Simulation summary

- SiO2(101) (α-cristobalite, 4.9 single silanols/nm²), band of the Si-O stretch of OH bonded to Hf and Si (one mode per cell) at the reacting site after the step Ge-O-H* + HfCl4 → Ge-O-HfCl3* + HCl (earlier: GeCl4 binds at O-H and loses Cl as HCl, then H2O replaces the grafted group's Cl with OH, releasing HCl (three times)), in-plane cell area of 1.6 nm²: PBEsol (remark: not checked against measurements; the product may have lower forms; less sure, as it couples to atoms that were held; rough, from few k-points) I_IR per cell (in-plane, x + y) 480 km/mol
- β-Si3N4(0001) with 6.0 NH2 and 6.0 NH per nm², band of the bend of NH bonded to two Si (the highest in wavenumber of 4 such; one mode per cell) at the reacting site after the step N-H* + SiCl4 → N-SiCl3* + HCl, 1.5 nm² cell: rev-vdW-DF2 (remark: not checked against measurements; the product may have lower forms) absolute IR intensity A per cell (E-field perpendicular to the surface) 110 km/mol
- amorphous InGaZnO4 surface carrying 6.9 × 10¹⁴ OH/cm², band of the O-H stretch of OH bonded to two Zn (one mode per cell) at the reacting site before the step O-H* + HfCl4 → O-HfCl3* + HCl, in-plane cell area of 1.2 nm²: rev-vdW-DF2 (remark: not checked against measurements; one small patch, and a learned potential made the glass) absolute IR intensity A per cell (E-field perpendicular to the surface) 18 km/mol
- otherwise H-covered Si(110), band of the Si-H stretch of SiH bonded to Ge and two Si (one mode per cell) at the reacting site after the step SiH2Cl2(g) → SiH2Cl* + Cl* (at two bonded surface atoms (bare Si and bare Ge)), 1.3 nm² cell: r2SCAN+rVV10 (remark: not checked against measurements; the product may have lower forms) absolute IR intensity A per cell (E-field perpendicular to the surface) 4.7 km/mol
- Ge(111) with each topmost Ge atom capped by a single H, band of the skeletal bend at Mo bonded to Cl, Ge and two O (one mode per cell) at the reacting site after the step Ge-H* + MoO2Cl2 → Ge-MoO2Cl* + HCl, in-plane cell area of 1.2 nm²: PBEsol (remark: not checked against measurements; the product may have lower forms) absolute IR intensity A per cell (E-field perpendicular to the surface) 1.0 km/mol
- bare Mo(110) surface, band of the antisymmetric deformation of CH3 bonded to N (the lower in wavenumber of 2 such; 2 modes per cell) at the reacting site before the step NMe2* + H* → HNMe2 (earlier: HNMe2 dissociates at a bond to H), in-plane cell area of 1.1 nm²: rev-vdW-DF2 (remark: not checked against measurements) absolute IR intensity A per cell (E-field perpendicular to the surface) 0.0 km/mol
- hydroxylated α-Al2O3(0001), with 15.3 bridging OH per nm², band of the C-H stretch of CH2 bonded to two C (the higher in wavenumber of 2 such; one mode per cell) at the reacting site after the step Ru(chd)(CO)3 → Ru(chd)(CO)2* + CO (chd = 1,3-cyclohexadiene), 1.4 nm² cell: r2SCAN+rVV10 (remark: not checked against measurements; the product may have lower forms) absolute IR intensity A per cell (E-field perpendicular to the surface) 1.5 km/mol
- Ru(0001), with a quarter layer of O in hcp hollows (2×2), band of the skeletal bend at W bonded to five F and O (mixed with the Ru-F stretch of F bonded to Ru and W; one mode per cell) at the reacting site after the step WF6 → WF5* + F*, 1.0 nm² cell: r2SCAN+rVV10 (remark: not checked against measurements; the product may have lower forms) absolute IR intensity A per cell (E-field perpendicular to the surface) 0.0 km/mol